Sc5PdAl4 [P4/mmm] by r2SCAN → elastic stiffness constant C44 75.33 GPa, Poisson's ratio νH in the Hill approximation 0.302